In3AlP4 [P3m1] was studied in DFT-PBE, where its harmonic mean of the directional hole effective masses equals 0.208 m_0.
Within DFT-PBE, NaLiTiCoO4 [Cm] (remark: doubtful) is found to have a magnetic moment of 0.38 Bohr magnetons per atom.
Within DFT-HSE06, a 2D form of GeSc2Se4 (ε_biax = +1.5% in plane) is found to have a computed lowest direct bandgap of 1.039 eV.
ScCu2InO4 [P-3m1] ((0001) biaxial strain, ε = -1.5%) was studied in DFT-HSE06, where its computed lowest direct bandgap equals 3.149 eV.
MnZn4 [Im-3m] (under uniaxial strain of +1% in the [001] direction) was studied in PET-OMat-S (machine-learned potential) (remark: not the ground state), where its average volume per atom equals 19.2 Å³ per atom.
PbZnSe2 [R-3m] was studied in PET-OMAD-S (machine-learned potential), where its bulk modulus K equals 62 GPa.
Within SevenNet-0 (machine-learned potential), PdNiSi2 [Pmn21] (under uniaxial strain of -4.5% in the [010] direction, other dimensions fixed) (remark: doubtful: it relaxed to a cell whose proportions differ from the given one's by over 8%) is found to have an E(ε) − E(0) of 19.63 meV/atom and a tension-positive uniaxial stress of -10.74 GPa.
Within PBE+D3, AlBNP [P-6m2] (+1% biaxial strain in the (0001) plane) is found to have an average volume per atom of 15.2 Å³ per atom.